When the reaction of adsorbed cyclo[C(CHCH)CHCHCHCH] with adsorbed O to adsorbed cyclo[C(CHC)CHCHCHCH] and OH on Ru(0001) is calculated with harmonic transition-state theory on rev-vdW-DF2 (remark: this method missed its lab check on barriers), the log10 of the forward rate constant in s⁻¹ (200 °C, per site at unit coverages) is -0.8, the log10 of the forward rate constant in s⁻¹ (300 °C, per site at unit coverages) is 1.7, the log10 of the forward rate constant in s⁻¹ (400 °C, per site at unit coverages) is 3.5 and the log10 of the backward rate constant in s⁻¹ (300 °C, per site at unit coverages) is 5.4.
We ran harmonic transition-state theory on optB88-vdW//rev-vdW-DF2 on the step in which adsorbed CH3 and adsorbed O react to give adsorbed CH2 and adsorbed OH on Mo(111) (remark: the same calculation in rev-vdW-DF2 missed its lab check on barriers) and found that its log10 of the forward rate constant in s⁻¹ (200 °C, per site at unit coverages) is 2.0, its log10 of the forward rate constant in s⁻¹ (300 °C, per site at unit coverages) is 3.9, its log10 of the forward rate constant in s⁻¹ (400 °C, per site at unit coverages) is 5.2 and its log10 of the backward rate constant in s⁻¹ (300 °C, per site at unit coverages) is 8.2.
We ran harmonic transition-state theory on r2SCAN+rVV10//rev-vdW-DF2 on the elementary step SiFI2* + * → SiI2* + F* on Mo3Si(110) with Si termination (remark: the same calculation in rev-vdW-DF2 missed its lab check on barriers) and found that its log10 of the forward rate constant in s⁻¹ (200 °C) is 0.5, its log10 of the forward rate constant in s⁻¹ (300 °C) is 2.6, its log10 of the forward rate constant in s⁻¹ (400 °C) is 4.1 and its log10 of the backward rate constant in s⁻¹ (300 °C, per site at unit coverages) is 6.7.
We ran harmonic transition-state theory on RPBE//rev-vdW-DF2 on cyclo[CH2CH2CH2CH2CH2CH2CH2CH]* → cyclo[CH2CH2CH2CH2CH2CH2CHCH]* + H* on Ir(111) and found that its log10 of the forward rate constant in s⁻¹ (200 °C) is 10.1, its log10 of the forward rate constant in s⁻¹ (300 °C) is 10.7, its log10 of the forward rate constant in s⁻¹ (400 °C) is 11.1 and its log10 of the backward rate constant in s⁻¹ (300 °C, per site at unit coverages) is 6.2.